1. Ba8AsP3Cl4 [R-3m, no. 166]: DFT-HSE06 calculated Eg 1.8 eV
2. CsZn4P3 [P4/mmm, no. 123]: DFT-HSE06 calculated Eg 0.9 eV
3. CsCaCuCl4 [P21/m, no. 11]: r2SCAN+rVV10 calculated Eg 3.2 eV
4. Gd2TiMoO8 [I-4, no. 82]: DFT-r2SCAN calculated Eg 2.8 eV
5. Nb3TeS [P21/m, no. 11]: DFT-r2SCAN calculated Eg 0.0 eV
6. SrY2Se4 [Pnma, no. 62]: DFT-HSE06 calculated Eg 2.2 eV
7. Ba6AuP2N [P21/c, no. 14]: DFT-HSE06 calculated Eg 0.0 eV
8. TiP2S6 [Fdd2, no. 43]: r2SCAN+rVV10 calculated Eg 1.6 eV
9. La2NiSnO6 [R-3, no. 148]: DFT-HSE06 calculated Eg 4.8 eV
10. Ba5Zr2N6 [C2/c, no. 15]: DFT-HSE06 calculated Eg 2.1 eV
11. Fr2LiEuI6 [Fm-3m]: DFT-HSE06 calculated Eg 0.3 eV
12. NaLi(NO3)2 [C2/c, no. 15]: DFT-HSE06 calculated Eg 5.0 eV
13. YP5 [P21/m, no. 11]: GW (G₀W₀@r2SCAN) calculated Eg 0.8 eV
14. K2C3O5N4 [P21/c]: DFT-HSE06 calculated Eg 2.7 eV
15. LiAl2SbO6 [R3]: DFT-r2SCAN calculated Eg 4.0 eV
16. KLi2PS4 [I-42m]: DFT-HSE06 calculated Eg 3.5 eV